crystal & system & theory & remark & result \\
\hline
methylated amorphous SiO2 (a model of SiOCH), with 2.8 Si-CH3 and 1.4 OH per nm², carrying the product of O-H* + Mo(cht)(CO)3 → O-Mo(CO)3(cht·H)* & reaction Mo(CO)3(cht·H)* + H2 → MoH(CO)3(cht·H)* + H* (with that H on an atom that held the fragment), 1.45 nm² cell & optB88-vdW//r2SCAN+rVV10 & not checked against measurements; a product has no bond to the surface, and might desorb; one patch of a glass that a learned potential made; other bonds change too; the precursor's own reaction is doubtful; the slab may have a lower form & energy of the adsorbed products relative to the separated reactants 0.29 eV \\
clean W(110) surface & reaction AlMe2(OiPr) → AlC4H10O* + CH3* (AlMe2(OiPr) = isopropoxodimethylaluminium) at a full inhibitor layer of aniline (bound by aniline → C6H6N* + ½ H2; 2.7 per nm²), simulation cell cross-section 1.48 nm² & rev-vdW-DF2//r2SCAN+rVV10 & not checked against measurements; the inhibitors move aside, over an unknown barrier & energy of the adsorbed products relative to the separated reactants -0.28 eV \\
clean Mo(110) surface & reaction InCp → C5H4In* + H* (by C-H scission; InCp = (cyclopentadienyl)indium) at a full inhibitor layer of butanethiol (bound by BuSH → C4H9S* + ½ H2; 5.9 per nm²), less one molecule per cell,, simulation cell cross-section 1.54 nm² & rev-vdW-DF2//r2SCAN+rVV10 & not checked against measurements & energy of the adsorbed products relative to the separated reactants -0.90 eV \\
clean (100)-oriented TiN surface & reaction RuCpEt(CO)2 → Ru(C5H5)Et(CO)* + CO* (RuCpEt(CO)2 = dicarbonyl(cyclopentadienyl)(ethyl)ruthenium), simulation cell cross-section 1.16 nm² & r2SCAN+rVV10 & not checked against measurements & adsorbed-product state energy with respect to the isolated reactants (with annealing of the surface) -1.26 eV \\
amorphous MoO$_{3}$ with 4.1 OH/nm² (model of the native oxide on Mo) & reaction [C2H5O]* + Ru(EtCp)2 → EtCp* + [C2H5O]Ru(EtCp) (Ru(EtCp)2 = bis(ethylcyclopentadienyl)ruthenium) at a full inhibitor layer of ethanol (bound by EtOH + OH* → C2H5O* + H2O; 3.4 per nm²), simulation cell cross-section 1.46 nm² & HSE06-D3(BJ)//r2SCAN+rVV10 & not checked against measurements; one patch of a glass that a learned potential made & reaction energy including product desorption, relative to the separated reactants 2.42 eV \\
Si(100)(2×1) saturated with one NH$_{2}$/H pair per dimer (all NH$_{2}$ on one side of the row) & reaction N-H* + Ru(tmm)(CO)3 → N-Ru(CO)3(tmm·H)* (Ru(tmm)(CO)3 = tricarbonyl(trimethylenemethane)ruthenium), simulation cell cross-section 1.18 nm² & HSE06-D3(BJ)//r2SCAN+rVV10 & not checked against measurements & energy of the adsorbed products relative to the separated reactants -0.02 eV \\
Si0.5Ge0.5(100)-(2×1), with one H on each dimer atom & reaction Ru(dmbd)(CO)3 → Ru(dmbd)(CO)2* + CO (Ru(dmbd)(CO)3 = tricarbonyl(2,3-dimethylbutadiene)ruthenium), 1.22 nm² cell & r2SCAN+rVV10 & not checked against measurements; one random arrangement of the alloy & energy of the adsorbed products relative to the separated reactants 0.35 eV; reaction energy including product desorption, relative to the separated reactants 0.48 eV; E$_{des}$ of the gaseous product 0.12 eV \\
amorphous Si$_{3}$N$_{4}$ with surface densities of 4.3 NH$_{2}$ and 4.3 NH per nm² & reaction [C4H10O3Si]H* + MoCl5 → [C4H10O3Si]MoCl4* + HCl at a full inhibitor layer of butyltrihydroxysilane (bound by Si(nBu)(OH)3 + NH2* → SiC4H11O3* + NH3; 3.4 per nm²), simulation cell cross-section 1.16 nm² & HSE06-D3(BJ)//r2SCAN+rVV10 & not checked against measurements; its edge-sharing tetrahedra may be unusually reactive; one patch of a glass that a learned potential made; the slab has a lower form & energy of the adsorbed products relative to the separated reactants -0.11 eV; reaction energy including product desorption, relative to the separated reactants -0.06 eV \\
model ruthenium native oxide, disordered RuO$_{2}$ on Ru(0001), OH density 3.8 per nm² & reaction [C4H11O3P]* + Ru(tmm)(CO)3 → [C4H11O3P]Ru(tmm)(CO)2* + CO (Ru(tmm)(CO)3 = tricarbonyl(trimethylenemethane)ruthenium) at a full inhibitor layer of butylphosphonic acid (bound by BuPO3H2 + OH* → PC4H10O3* + H2O; 3.8 per nm²), less one molecule per cell,, simulation cell cross-section 1.57 nm² & optB88-vdW//r2SCAN+rVV10 & not checked against measurements; its electronic state is in doubt; one patch of a glass that a learned potential made; the reference layer relaxed to a lower form & energy of the adsorbed products relative to the separated reactants 0.69 eV \\
clean Cu(111) surface & reaction Hf(MeCp)2Me2 → C14H19Hf* + H* (by C-H scission; Hf(MeCp)2Me2 = dimethylbis(methylcyclopentadienyl)hafnium) at a full inhibitor layer of butanethiol (bound by BuSH → C4H9S* + ½ H2; 6.1 per nm²), less one molecule per cell,, simulation cell cross-section 1.48 nm² & r2SCAN+rVV10 & not checked against measurements; a product has no bond to the surface, and might desorb & energy of the adsorbed products relative to the separated reactants 0.92 eV \\
hydroxylated monoclinic ZrO2(-111), with 4.5 bridging OH per nm² & reaction Ru(tmm)(CO)3 → Ru(tmm)(CO)2* + CO (Ru(tmm)(CO)3 = tricarbonyl(trimethylenemethane)ruthenium) at a full inhibitor layer of ethanol (bound by EtOH + OH* → C2H5O* + H2O; 4.5 per nm²), less one molecule per cell,, 1.33 nm² cell & optB88-vdW//r2SCAN+rVV10 & not checked against measurements; a spectator ligand has slipped on or left its metal & reaction energy including product desorption, relative to the separated reactants 1.46 eV \\
amorphous HfO$_{2}$ surface with 6.7 F atoms per nm² & reaction Ru(tmm)(CO)3 → Ru(tmm)(CO)2* + CO (Ru(tmm)(CO)3 = tricarbonyl(trimethylenemethane)ruthenium), simulation cell cross-section 1.19 nm² & r2SCAN+rVV10 & not checked against measurements; one patch of a glass that a learned potential made; the slab has a lower form & energy of the adsorbed products relative to the separated reactants 0.54 eV; reaction energy including product desorption, relative to the separated reactants 0.81 eV; E$_{des}$ of the gaseous product 0.27 eV \\
amorphous Si$_{2}$N$_{2}$O surface model with NH$_{2}$, OH and NH groups at respective areal densities of 1.7, 3.4 and 3.4 nm⁻² & reaction O-H* + RuCp2 → O-Ru(C5H5)* + CpH (RuCp2 = bis(cyclopentadienyl)ruthenium), simulation cell cross-section 1.18 nm² & ωB97M-V//r2SCAN+rVV10 & not checked against measurements; its edge-sharing tetrahedra may be unusually reactive; one patch of a glass that a learned potential made; the slab has a lower form & energy of the adsorbed products relative to the separated reactants 0.84 eV; reaction energy including product desorption, relative to the separated reactants 2.37 eV; E$_{des}$ of the gaseous product 1.52 eV \\
unpassivated a-Al$_{2}$O$_{3}$ slab without adsorbates & reaction Ru(tmm)(CO)3 → Ru(tmm)(CO)2* + CO (Ru(tmm)(CO)3 = tricarbonyl(trimethylenemethane)ruthenium) at a full inhibitor layer of aniline (bound by aniline → C6H6N* + H*; 2.7 per nm²), simulation cell cross-section 1.11 nm² & rev-vdW-DF2//r2SCAN+rVV10 & not checked against measurements; one patch of a glass that a learned potential made & energy of the adsorbed products relative to the separated reactants 1.84 eV; reaction energy including product desorption, relative to the separated reactants 1.57 eV \\
bare c-TaN(100) (distorted) & reaction Ru(chd)(CO)3 → C9H7O3Ru* + H* (by C-H scission, on the surface's metal atoms; Ru(chd)(CO)3 = tricarbonyl(1,3-cyclohexadiene)ruthenium), simulation cell cross-section 1.54 nm² & RPBE//r2SCAN+rVV10 & not checked against measurements; a structure isn't fully relaxed; its electronic state is in doubt; other bonds change too; the ideal slab's distortion is peculiar to this cell & energy of the adsorbed products relative to the separated reactants 0.01 eV \\
clean Ru(0001) surface & reaction Ru(tmm)(CO)3 → Ru(tmm)(CO)2* + CO* (Ru(tmm)(CO)3 = tricarbonyl(trimethylenemethane)ruthenium) at a full inhibitor layer of imidazole (bound by imidazole → C3H3N2* + ½ H2; 4.4 per nm²), less one molecule per cell,, simulation cell cross-section 1.57 nm² & rev-vdW-DF2//r2SCAN+rVV10 & not checked against measurements; the inhibitors move aside, over an unknown barrier & energy of the adsorbed products relative to the separated reactants -0.22 eV \\
amorphous Ta2O5 with 4.7 OH per nm² & reaction O-H* + Ru(cymene)(chd) → O-Ru(chd)(cymene·H)* (Ru(cymene)(chd) = (1,3-cyclohexadiene)(p-cymene)ruthenium), 1.27 nm² cell & rev-vdW-DF2//r2SCAN+rVV10 & not checked against measurements; one patch of a glass that a learned potential made; the slab has a lower form & energy of the adsorbed products relative to the separated reactants -0.26 eV \\
clean (110)-oriented NiAl surface & reaction HfCp(NMe2)3 → Hf(NMe2)3* + C5H5* (HfCp(NMe2)3 = (cyclopentadienyl)tris(dimethylamido)hafnium), simulation cell cross-section 0.92 nm² & r2SCAN+rVV10 & not checked against measurements & adsorbed-product state energy with respect to the isolated reactants (with annealing of the surface) -1.33 eV \\